Calculated properties

| formula | space group | system | functional | remark | result | expt. |
|---|---|---|---|---|---|---|
| hcp Al | P6_3/mmc, no. 194 | - | revPBE+D3(BJ) | - | calculated band gap 0.0 eV | Al (Fm-3m): band gap 0 eV (a metal, no gap) |
| Mn2STe | P-6m2, no. 187 | [11-20]–[0001] shear strain: +3.6% | PBE+D2 | doubtful: differences from other cells or methods may come from unequal k-meshes, smearings or other settings | largest spin moment on one atom 3.853 μB | - |
| LaLuV2O8 | I-4m2 | - | r2SCAN | doubtful | hole mass (harmonic mean over directions) 1.465 m_e | - |
| Hf2TaS3Se3 | P3m1, no. 156 | (0001) plane strained biaxially by -3.6% | PBEsol | - | calculated band gap 0.0 eV | - |